Q: What does DFT (PBEsol) give for L12 Mn3Ge (space group Pm-3m, cubic) (remark: without LO-TO splitting)?
A: The top zone-centre optical mode is 306 cm^-1.

Task: estimate the DFT (PBEsol) result for TiIr2Ga (space group P4/mmm, tetragonal) (remark: without LO-TO splitting).
Answer: top zone-centre optical mode 296 cm^-1

Task: estimate the DFT (PBEsol) result for YPt5As (space group P4/mmm, tetragonal) (remark: without LO-TO splitting).
Answer: top zone-centre optical mode 242 cm^-1

Q: What does DFT (PBEsol) give for scheelite calcium tungsten oxide (shear strain of +2.25% between the [110] and [001] directions) (remark: without LO-TO splitting)?
A: The top zone-centre optical mode is 906 cm^-1.
As measured, unstrained CaWO4 (scheelite, I41/a) has a highest zone-centre phonon of 912 cm⁻¹ (single crystal, Raman, Ag mode).

Q: What does PET-OMAD-S (machine-learned potential) give for PdCu4Sb (space group F-43m, cubic) (remark: without LO-TO splitting)?
A: The top zone-centre optical mode is 328 cm^-1.

Task: estimate the MACE-MPA-0 (machine-learned potential) result for ordered TaMo0.5W1.5 (space group Cmmm, orthorhombic) (remark: without LO-TO splitting).
Answer: top zone-centre optical mode 215 cm^-1

Q: What does DFT (PBEsol) give for SrCaCdTeO6 (space group Cm, monoclinic) (remark: without LO-TO splitting)?
A: The top zone-centre optical mode is 694 cm^-1.

Task: estimate the vdW-DF3-opt1 result for ScNbO4 (space group F-43m) (remark: without LO-TO splitting).
Answer: top zone-centre optical mode 972 cm^-1